Simulation summary

Calculations on a w-AlN(0001) capacitor (W(111) electrodes, shorted, V = 0) (8 cation planes thick, bcc W strained to fit the film, abrupt single-domain model, at the interface that the polarization points toward) with r2SCAN+rVV10 (remark: not checked against measurements) yield a number of contacts per unit area between film N and electrode W atoms of 2.7 per nm², a closest N(film)···W(electrode) contact of 2.56 Å, a mean contact distance between the film's nitrogen and the electrode's tungsten atoms of 2.66 Å, a number of contacts per unit area between film Al and electrode W atoms of 26.7 per nm², a closest Al(film)···W(electrode) contact of 2.61 Å and a mean contact distance between the film's aluminum and the electrode's tungsten atoms of 2.97 Å.